* gas-phase reaction Hf(CH3O)3Cp + SiH3NHSiH3 → Hf(N(SiH3)2)(CH3O)3 + CpH, second reactant: a molecular model of an imide bridge; surface modeled: silicon nitride: ωB97M-V//ωB97X-D3(BJ) (remark: not checked against measurements) Gibbs free energy change for the reaction at 200 °C and 1 bar 43.1 kJ mol⁻¹, Gibbs free energy change for the reaction at 300 °C and 1 bar 42.4 kJ mol⁻¹, Gibbs free energy change for the reaction at 400 °C and 1 bar 41.7 kJ mol⁻¹